First-principles data

PW91 gives quartz (silica) (P3_221) (+3% [0001] uniaxial strain, lateral dimensions fixed) (remark: doubtful) a hole effective mass m_h* harmonically averaged over directions of 3.443 m0.